With DFT (PBE), we obtain for a 2D form of MnBi2S2Te2 a net magnetic moment of 0.71 μB/atom.

With PET-MAD-S 1.6 (machine-learned potential), we obtain for monoclinic Ta2W3VC6 (Cm) (ε_biax = -3% in the (010) plane) an energy relative to the unstrained cell of 35.57 meV/atom and a mean in-plane stress, positive in tension of -18.27 GPa.

With MACE-MPA-0 (machine-learned potential), we obtain for tetragonal Sr2ZrOsO6 (P4/mmm) a volume of 13.8 Å³/atom.

With MACE-MPA-0 (machine-learned potential), we obtain for BaSrZr2O6 (Pmm2) a bulk modulus of 143 GPa.

Calculations on Ag2IBr (Imma) with HSE06@PBE yield a calculated band gap of 1.74 eV.

With DFT (PBEsol), we obtain for tetragonal CoIr3Ni2Si3 (I-4m2) a net magnetic moment of 0.15 μB/atom.

With PET-OMat-S (machine-learned potential), we obtain for a 2D form of GeSSe (fixed SnSSe cell) a lowest optical phonon at the zone centre (negative if imaginary) of 118.3 cm⁻¹.

Calculations on monoclinic ordered Ge0.75Si0.25 (Cm) with DFT (PBE) yield a lattice constant a of 13.31 Å, a lattice constant b of 4.021 Å, a lattice constant c of 11.34 Å, a density of 4.462 g/cm³, a mean distance to the nearest neighbour of 2.441 Å and a β of the conventional cell of 115.2 °.

Calculations on orthorhombic ordered Ba0.75Sr0.25Si2 (Cmmm) with rSCAN yield a density of states within about 0.4 eV of the Fermi level of 0.503 states/eV per atom.

Calculations on trigonal CdZn5Se3Te3 (P3m1) with Stillinger-Weber (force field) yield a bulk modulus of 68 GPa.

With optB86b-vdW, we obtain for Be (P63/mmc) (+0.8% biaxial strain in the (0001) plane) a lowest optical phonon at the zone centre (negative if imaginary) of 460.8 cm⁻¹.

Calculations on BC2P (P2221) with HSE06@PBE yield a calculated band gap of 1.63 eV.